Simulation summary

Within r2SCAN on r2SCAN+rVV10 geometries, a Si atom (bonded to 2 Cl) of gaseous silicon dichloride (SiCl2) (in the isolated-molecule limit) is found to have an atoms-in-molecules (AIM) charge on Si in the ground state of 1.47 e and an atoms-in-molecules (AIM) charge on Si with the core vacancy present and its charge counted of 1.49 e.
A Si atom (in H8NSi3; bonded to 2 H and N, and to Ge of the surface) of reacted trisilylamine (split into H8NSi3 (on Ge) and H (on Ge)) on unpassivated germanium (100) in the p(2×2) tilted-dimer structure (adsorbate coverage of 0.78 per nm²) was studied in r2SCAN on r2SCAN+rVV10 geometries (remark: other products may be lower), where its atoms-in-molecules (AIM) charge on Si in the ground state equals 2.18 e, its atoms-in-molecules (AIM) charge on Si with the core vacancy present and its charge counted equals 1.43 e and its number of electrons gained by the adsorbate on core-hole formation from Bader analysis, which overestimates the charge transfer equals 0.74.
Within r2SCAN on r2SCAN+rVV10 geometries, a Si atom (in SiH3; bonded to 3 H, and to O of the surface) of reacted Si2H6 (split into SiH3 (on O) and SiH3 (on Zr)) on pristine ($\bar{1}$11) facet of m-ZrO$_2$ (adsorbate coverage of 0.75 per nm²) (remark: other products may be lower) is found to have an atoms-in-molecules (AIM) charge on Si in the ground state of 2.77 e, an atoms-in-molecules (AIM) charge on Si with the core vacancy present and its charge counted of 2.16 e and a number of electrons gained by the adsorbate on core-hole formation from Bader analysis, which overestimates the charge transfer of 0.30.
Al on In's site next to Si on In's site in bixbyite In2O3 (space group Ia-3) (charge +1, on the In site with 6 O at 2.18 Å and the In site with 6 O at 2.13 to 2.23 Å, atom: Si with 4 O at 1.66 to 1.69 Å, part of the defect) was studied in DFT-r2SCAN, where its QTAIM atomic charge of Si in the ground state equals 3.16 e.
A Si atom (in H9NSi3; bonded to 3 H and N) of reacted trisilylamine (rearranged) on MgO(100) (clean surface) (adsorbate coverage of 0.71 per nm²) was studied in r2SCAN on r2SCAN+rVV10 geometries (remark: other products may be lower), where its atoms-in-molecules (AIM) charge on Si in the ground state equals 2.74 e, its atoms-in-molecules (AIM) charge on Si with the core vacancy present and its charge counted equals 2.10 e and its number of electrons gained by the adsorbate on core-hole formation from Bader analysis, which overestimates the charge transfer equals 0.15.
Within DFT-r2SCAN, Si on Rh's site at the intrinsic stacking fault on (111) in Rh (space group Fm-3m) is found to have a QTAIM charge of Si in the site adjacent to the fault plane of 0.66 e, a nearest-neighbour distance of Si at the site closest to the fault plane of 2.644 Å, a QTAIM charge of Si at a site remote from the fault of 0.66 e, a distance between Si and its closest neighboring atom, far from the fault of 2.657 Å and a ΔV$_{rel}$ at a site remote from the fault plane of -1.7 Å³.
A Si atom (in H6NSi2; bonded to 3 H and N; one of 2 alike) of reacted trisilylamine (split into SiH3 (on O) and H6NSi2 (on Hf)) on pristine ($\bar{1}$11) facet of m-HfO$_2$ (adsorbate coverage of 0.76 per nm²) was studied in r2SCAN on r2SCAN+rVV10 geometries (remark: other products may be lower), where its atoms-in-molecules (AIM) charge on Si in the ground state equals 2.77 e, its atoms-in-molecules (AIM) charge on Si with the core vacancy present and its charge counted equals 2.12 e and its number of electrons gained by the adsorbate on core-hole formation from Bader analysis, which overestimates the charge transfer equals 0.22.
Phosphorus replacing silicon in Si$_2$N$_2$O (space group Cmc2$_1$, orthorhombic) (charge +1, atom: Si with 1 O at 1.69 Å and 3 N at 1.71 to 1.72 Å, 3.2 Å from the defect) was studied in DFT-r2SCAN, where its QTAIM atomic charge of Si in the ground state equals 3.12 e and its Bader charge difference Δq of Si (defective minus pristine crystal) equals -0.01 e.
A surface Si atom (bonded to 2 Si and Ge, and to I of the adsorbate; 0.6 Å below the adsorbate-free surface's top heavy atom) beside reacted SiH2I2 (split into H2ISi (on Ge and Si) and I (on Si)) on clean p(2×2)-reconstructed Si$_{0.5}$Ge$_{0.5}$(100) surface with asymmetric dimers (adsorbate coverage of 0.82 per nm²) was studied in r2SCAN on r2SCAN+rVV10 geometries (remark: one random arrangement of the alloy; other products may be lower), where its atoms-in-molecules (AIM) charge on Si in the ground state equals 0.32 e and its atoms-in-molecules (AIM) charge on Si with the core vacancy present and its charge counted equals -0.72 e.
A phosphorus–phosphorus defect pair (P$_\text{Si}$–P$_\text{Si}$) in beta-Si$_3$N$_4$ (q = -2) was studied in DFT-r2SCAN, where its Bader partial charge q on one silicon atom lying 3.7 Å from the defect center equals 3.08 e, its Bader partial charge q on one nitrogen atom lying 3.8 Å from the defect center equals -2.25 e and its Bader partial charge q on one silicon atom lying 4.0 Å from the defect center equals 3.08 e.
Within r2SCAN on r2SCAN+rVV10 geometries, a Si atom (bonded to 3 C and N) of intact adsorbed SiMe3(NMe2) on bare NiSi(010), in the setting Pnma, whose b is the shortest axis (coverage 0.89 per nm²) (remark: the thin slab distorts; the surface is metastable, as it has a lower form) is found to have an atoms-in-molecules (AIM) charge on Si in the ground state of 2.83 e.
Within r2SCAN on r2SCAN+rVV10 geometries, a surface Si atom (bonded to H and 3 Si; 0.9 Å below the adsorbate-free surface's top heavy atom) beside intact adsorbed RuO4 on hydrogen-passivated Si(111) surface with one H per outermost Si atom (adsorbate coverage of 0.87 per nm²) (remark: at best metastable, as a reacted form is lower; a bond of the surface opens) is found to have an atoms-in-molecules (AIM) charge on Si in the ground state of 0.37 e and an atoms-in-molecules (AIM) charge on Si with the core vacancy present and its charge counted of -0.84 e.
A nitrogen–phosphorus defect pair (N$_\text{i}$–P$_\text{C}$) in 4H-SiC (4H polytype, 0 charge state, C site with 4 Si neighbors at 1.88–1.90 Å) was studied in DFT-r2SCAN, where its Bader partial charge q on one silicon atom lying 4.0 Å from the defect center equals 2.77 e, its mean Bader charge per atom for 2 C atoms lying 4.1 Å from the defect center equals -2.75 e, its Bader partial charge q on one silicon atom lying 4.3 Å from the defect center equals 2.72 e and its Bader partial charge q on one silicon atom lying 5.1 Å from the defect center equals 2.74 e.
Within DFT-r2SCAN, interstitial Si in amorphous Ru$_{37}$Ta$_{37}$N$_{26}$ (optimized from starting points in the largest free-volume pockets, avg. over sites) (remark: a learned potential made the glass) is found to have an electrons lost by Si at its resting site (Bader analysis) of 1.22 e, a Bader volume of Si at its equilibrium site of 9.8 Å³, a magnetic moment of Si at rest of 0.0 μ_B and a shortest interatomic distance from Si after relaxation of 1.88 Å.
Within DFT-r2SCAN, Si migration by the interstitial mechanism in Ti2CN (space group I41/amd) (an ordered alloy) is found to have a Bader charge of Si in the lowest-energy configuration of 2.81 e, a magnetic moment of the silicon atom in the minimum-energy configuration of 0.0 μ_B, a defect-induced volume change upon relaxation, lowest-energy state of 18.7 Å³, a closest Si-N contact in the lowest-energy structure of 1.75 Å, a closest Si-C contact in the lowest-energy structure of 1.81 Å and a closest Si-Ti contact in the lowest-energy structure of 2.26 Å.
Within r2SCAN on r2SCAN+rVV10 geometries, a Si atom (in Br3Si; bonded to 3 Br, and to 3 O and Al of the surface) of reacted SiBr4 (split into Br3Si (on Al and O) and Br (on Al)) on bare α-Al2O3(0001) (coverage 0.73 per nm²) (remark: other products may be lower) is found to have an atoms-in-molecules (AIM) charge on Si in the ground state of 2.82 e, an atoms-in-molecules (AIM) charge on Si with the core vacancy present and its charge counted of 2.32 e and a number of electrons gained by the adsorbate on core-hole formation from Bader analysis, which overestimates the charge transfer of 0.55.